| Compound | Space group | Case | Method | Result |
|---|---|---|---|---|
| In2CuPd5 | Pbam | Pt-on-Cu substitution (Pt_Cu), 1 of 4 replaced | SG4 | density of states within about 0.4 eV of the Fermi level 0.587 states/eV per atom |
| Ba2SnGeO6 | P21 | - | DFT-PBEsol | hole mass (harmonic mean over directions) 3.924 m_e; energy of mixing from BaGeO3 and BaSnO3 in the P212121 structure 11.71 meV/atom |